compound & symmetry & system & method & remark & result & experiment \\
\hline
willemite-II silicon nitride & - & - & HSE06 & - & theoretical widest gap near the Fermi level 5.562 eV; theoretical gap between filled and empty levels 5.562 eV & Si3N4 (c (cubic), Fd-3m): band gap 4.8 eV \\
FeB-type zirconium monogermanide (001) & - & 10.8 Å film & AM05 & - & work function 3.78 eV & - \\
emplectite CuBiS$_2$ & - & - & PBEsol+D3 & doubtful: it includes the strain energy of another functional's geometry & formation energy -0.35 eV per atom & formation enthalpy -138.2 kJ/mol (298 K, EMF) \\
Al6AsP2Sb3 & Cm & (010) surface, 12.4 Å film & PBEsol & - & electron affinity 4.38 eV & - \\